With rev-vdW-DF2, we obtain for an adsorbed iron cluster of 6 atoms on single-layer MoTe$_2$ (lowest form found, unreacted with the surface) (remark: the same calculation in r2SCAN+rVV10 missed its lab check; an atom lies within the surface; includes the cost of raising sunken adatoms to the surface; a larger cell may hold a lower, longer shape) a cluster binding energy per atom vs. separated adatoms on the surface (positive = bound) of -0.62 eV and an E_(N−1) + E$_1$ − E$_N$ (adsorbed clusters and isolated adatom) of 0.14 eV.
With rev-vdW-DF2, we obtain for a 5-atom titanium cluster supported on β-Si$_3$N$_4$(10$\bar{1}$0) bearing 4.5 NH$_2$ and 4.5 NH per square nanometre (lowest form found, unreacted with the surface) (remark: the same calculation in r2SCAN+rVV10 missed its lab check; may include a change of the surface itself; a much lower form may have been missed; rests on an intact structure that is metastable against reacting with the surface; a cluster reacted with the surface in this method; the flat form isn't level) a cluster binding energy per atom vs. separated adatoms on the surface (positive = bound) of 1.83 eV, an E_(N−1) + E$_1$ − E$_N$ (adsorbed clusters and isolated adatom) of 2.34 eV, a formation energy per atom relative to the bulk metal of 1.90 eV, an E$_b$ = (E$_{slab}$ + n E$_{atom}$ − E$_{cluster}$/slab)/n of 3.49 eV and an energy required to break up into separate 3- and 2-atom clusters on the surface of 2.93 eV.
Calculations on a 4-atom Re cluster on Ag(111) (lowest form found, unreacted with the surface) with PBEsol (remark: the same calculation in r2SCAN+rVV10 missed its lab check) yield a cluster binding energy per atom vs. separated adatoms on the surface (positive = bound) of 3.07 eV, an E_(N−1) + E$_1$ − E$_N$ (adsorbed clusters and isolated adatom) of 4.45 eV, a formation energy per atom relative to the bulk metal of 3.25 eV, an E$_b$ = (E$_{slab}$ + n E$_{atom}$ − E$_{cluster}$/slab)/n of 5.54 eV and an energy required to break up into separate 2- and 2-atom clusters on the surface of 4.88 eV.
With r2SCAN+rVV10, we obtain for Bi_4 on clean Si(100)-p(2×2) with buckled dimers (lowest form found, unreacted with the surface) (remark: this method missed its lab check) a cluster binding energy per atom vs. separated adatoms on the surface (positive = bound) of 0.52 eV, an E_(N−1) + E$_1$ − E$_N$ (adsorbed clusters and isolated adatom) of 0.52 eV, an E$_b$ = (E$_{slab}$ + n E$_{atom}$ − E$_{cluster}$/slab)/n of 3.25 eV and an energy required to break up into separate 2- and 2-atom clusters on the surface of -0.75 eV.
With PBEsol, we obtain for a 2-atom Pt cluster on Rh(111) (lowest form found, unreacted with the surface) (remark: the same calculation in r2SCAN+rVV10 missed its lab check) a cluster binding energy per atom vs. separated adatoms on the surface (positive = bound) of 0.23 eV, an E_(N−1) + E$_1$ − E$_N$ (adsorbed clusters and isolated adatom) of 0.46 eV and a formation energy per atom relative to the bulk metal of 0.96 eV.
With RPBE, we obtain for a 4-atom Pt cluster on W(110), with half a layer of O in threefold hollows (2×1) (lowest form found, unreacted with the surface) (remark: the same calculation in r2SCAN+rVV10 missed its lab check; a larger cell may hold a lower, longer shape; rests on an intact structure that is metastable against reacting with the surface; a cluster came too near its periodic image) a cluster binding energy per atom vs. separated adatoms on the surface (positive = bound) of -0.27 eV, an E_(N−1) + E$_1$ − E$_N$ (adsorbed clusters and isolated adatom) of -1.43 eV, a formation energy per atom relative to the bulk metal of 0.39 eV, an E$_b$ = (E$_{slab}$ + n E$_{atom}$ − E$_{cluster}$/slab)/n of 4.44 eV and an energy required to break up into separate 2- and 2-atom clusters on the surface of -1.19 eV.
Calculations on Sb_5 on hydroxylated m-HfO$_2$($\bar{1}$11) (2.3 terminal and 2.3 bridging OH groups per nm²) (lowest form found, unreacted with the surface) with PBEsol (remark: the same calculation in r2SCAN+rVV10 missed its lab check; a cluster reacted with the surface in this method) yield a cluster binding energy per atom vs. separated adatoms on the surface (positive = bound) of 1.68 eV, an E_(N−1) + E$_1$ − E$_N$ (adsorbed clusters and isolated adatom) of 1.12 eV, an E$_b$ = (E$_{slab}$ + n E$_{atom}$ − E$_{cluster}$/slab)/n of 2.58 eV and an energy required to break up into separate 3- and 2-atom clusters on the surface of 1.42 eV.
With r2SCAN+rVV10, we obtain for a 3-atom Pd cluster on Pt(111) (lowest form found, unreacted with the surface) (remark: this method missed its lab check; the program warned about an electronic state) a cluster binding energy per atom vs. separated adatoms on the surface (positive = bound) of 0.15 eV, an E_(N−1) + E$_1$ − E$_N$ (adsorbed clusters and isolated adatom) of 0.31 eV and an E$_b$ = (E$_{slab}$ + n E$_{atom}$ − E$_{cluster}$/slab)/n of 3.93 eV.
With RPBE, we obtain for a cluster of 4 gold atoms on the molybdenum (110) surface with half a monolayer of oxygen ordered (2×1) in threefold hollow sites (lowest form found, unreacted with the surface) (remark: the same calculation in r2SCAN+rVV10 missed its lab check; a larger cell may hold a lower, longer shape; a cluster changed between flat and heaped in this method) a cluster binding energy per atom vs. separated adatoms on the surface (positive = bound) of 0.05 eV, an E_(N−1) + E$_1$ − E$_N$ (adsorbed clusters and isolated adatom) of -0.13 eV, a formation energy per atom relative to the bulk metal of 0.19 eV, an E$_b$ = (E$_{slab}$ + n E$_{atom}$ − E$_{cluster}$/slab)/n of 2.27 eV and an energy required to break up into separate 2- and 2-atom clusters on the surface of -0.02 eV.
With r2SCAN+rVV10, we obtain for SiO$_2$(101)-supported Ta_5 (α-cristobalite phase, 2.4 –OSiMe3 and 2.4 –OH per nm² of surface) (lowest form found, unreacted with the surface) (remark: this method missed its lab check; an atom lies within the surface; may include a change of the surface itself; rests on an intact structure that is metastable against reacting with the surface) a cluster binding energy per atom vs. separated adatoms on the surface (positive = bound) of 4.08 eV and an E_(N−1) + E$_1$ − E$_N$ (adsorbed clusters and isolated adatom) of 5.90 eV.